Computed values

## non-crystalline Al₂O₃ with 7.2 surface OH groups per square nanometer, reaction [C5H7O2]* + Mo(MeCp)(CO)2(NO) → [C5H7O2]Mo(MeCp)(CO)(NO)* + CO (Mo(MeCp)(CO)2(NO) = dicarbonyl(methylcyclopentadienyl)(nitrosyl)molybdenum) at a full inhibitor layer of acetylacetone (enol) (bound by Hacac + OH* → C5H7O2* + H2O; 3.6 per nm²), 1.11 nm² cell
optB88-vdW//r²SCAN+rVV10 results
remark: not checked against measurements; an unconfirmed saddle; one patch of a glass that a learned potential made; the slab has a lower form
transition-state energy relative to the separated reactants: 0.75 eV
energy barrier with respect to the adsorbed state: 1.53 eV

## gaseous Ru(Me-amd), name: (N,N'-dimethylacetamidinato)ruthenium
binary-encounter-Bethe (BEB) theory on Hartree-Fock orbitals with an ωB97M-V threshold results
remark: not checked against measurements; its ionization threshold is unsure; Hartree-Fock's electronic state may differ from DFT's; a ground state's spin is unsure
total electron impact ionisation cross-section at 8 eV: 0.502 Å²
total electron impact ionisation cross-section at 10 eV: 1.52 Å²
total electron impact ionisation cross-section at 12 eV: 2.76 Å²
total electron impact ionisation cross-section at 15 eV: 5.00 Å²
total electron impact ionisation cross-section at 20 eV: 9.46 Å²
total electron impact ionisation cross-section at 30 eV: 15.7 Å²

## anatase TiO2 (space group I41/amd), N on O's site, charge 0, spin 1/2, about C2v symmetry, nucleus: Ti with 5 O at 1.92 to 2.00 Å and 1 N at 1.98 Å, 1.98 Å from the atom with the most spin, mean of 2 alike
r²SCAN on HSE06 geometries results
remark: this charge is never the stable one
⁴⁷Ti quadrupolar coupling constant: 14.7 MHz
N↑ − N↓ in the atom's Voronoi cell: -0.022 electrons

## amorphous In-Ga oxide (In:Ga = 2:1), O atom (neighbours Ga at 1.93 Å (which has 5 O), In at 2.11 Å (6 O), In at 2.18 Å (5 O); 1.87 Å from the defect) at an O vacancy (charge +2; the missing O was bonded to 3 In and 1 Ga; nearest metals Ga at 2.1 Å, In at 2.2 Å, In at 2.6 Å, In at 2.6 Å and Ga at 3.3 Å)
DFT-r2SCAN results
remark: such values missed their lab check; a learned potential made the glass
nuclear quadrupole coupling constant C_Q of ¹⁷O: 2.45 MHz
ηQ: 0.45

## free-standing (110) slab of tetragonal (P42/nmc) Hf₀.₅Zr₀.₅O₂ with 6 cation layers, indexed on a 3.6 × 3.6 × 5.2 Å cell, Hf and Zr in alternate planes, with 1 NH3 taken up on each face per 26 Å² cell
one-shot HSE06 on r²SCAN+rVV10 orbitals and geometries results
remark: not checked against measurements; it may have no barrier to the lower form; sensitive to the arrangement of H; only metastable
ΔIP vs. bare film (bulk VBM reference, mean of both surfaces): -1.45 eV

## InAs (F-43m) with B on 3.12% of the In sites (5.6×10²⁰ cm⁻³), periodic array of neutral dopants, at the undoped r2SCAN+rVV10 lattice, no spin-orbit coupling
TASK on r²SCAN geometries results
remark: not checked against measurements
doping-induced valence band edge shift (aligned at the host cores): -0.001 eV
spectral weight retained by the valence band edge: 96 %
B character at the top of the valence band: 0.3 %
host-core-aligned shift of the conduction band minimum (CBM) with doping: -0.152 eV
spectral weight retained by the conduction band edge: 93 %
proportion of the CBM wavefunction residing on B: 2.8 %

## supported Ir_6 cluster on bare RuO₂(110), lowest form found, unreacted with the surface
RPBE results
remark: the same calculation in r2SCAN+rVV10 missed its lab check; the slab's magnetism may be an artefact
energy per metal atom referenced to the bulk phase of the metal: 1.51 eV
per-atom atomisation energy of the adsorbed cluster into gas-phase atoms, leaving the clean slab: 5.02 eV
fragmentation energy into adsorbed clusters of 3 and 3 atoms: 4.39 eV

## AlH(CH₃)Cl on the Al/Co-terminated (110) surface of CoAl
r²SCAN+rVV10//rev-vdW-DF2 results
remark: the same calculation in rev-vdW-DF2 missed its lab check; some starts fell apart, so it may be short-lived; the slab's lower magnetic state isn't used
E_ads (negative if bound): -3.04 eV
reaction energy to form it from solid aluminum and gaseous CH₄, HCl and H₂: -2.99 eV

## thermal ALD of Ru on Ru(10-15) from Ru(acac)3, then O2, then H2, doses: 10 Pa for 2 s then 100 Pa for 10 s then 100 Pa for 10 s, with 5 s purges, acac: acetylacetonate
a mean-field microkinetic model on r²SCAN+rVV10//rev-vdW-DF2 (worse than guessing on published processes) results
remark: this model missed its lab check; every site acts as a step edge in the model; the precursor already loosens a ligand as it lands; the model has no sink for the precursor's carbon, so any that stays limits growth; no sign that the precursor is stable
upper temperature limit of the ALD window (scanned from 50 to 400 °C): 400 °C

## F-decorated O vacancy near the interface of amorphous HfO₂ on amorphous In₂O₃, 0.0 Å into the amorphous HfO2 from interface 1
DFT-HSE06 results
remark: one site in one model; a lower structure may be missing; not checked against measurements
ΔE of the passivation reaction with F₂ molecules as reference, EF = midgap of a-In₂O₃ (ΔE < 0 exothermic): -3.20 eV
energy of reaction for passivation from HF with 1/2 H₂ given off, Fermi energy at midgap of amorphous In₂O₃ (negative = exothermic): -0.30 eV

## gaseous HfCl3(OiPr), name: trichloro(isopropoxo)hafnium
ωB97M-V//ωB97X-D3(BJ) results
O 2p contribution to the orbital from which the electron is removed in vertical ionisation: 47 %
Cl 3p contribution to the orbital from which the electron is removed in vertical ionisation: 18 %
C 2p contribution to the orbital from which the electron is removed in vertical ionisation: 16 %
H 1s contribution to the orbital from which the electron is removed in vertical ionisation: 14 %
rms radius of the orbital vacated by ionization without geometry relaxation: 2.1 angstrom

## otherwise H-terminated Ge(110), band of the Ge-H stretch of GeH bonded to three Ge (2 modes per cell) at the reacting site before the step H2S(g) → SH* + H* (at two bonded surface atoms (bare Ge and bare Ge)), 1.4 nm² cell
DFT-PBEsol results
intensity-weighted ⟨ν̃_harm⟩: 1971 cm^-1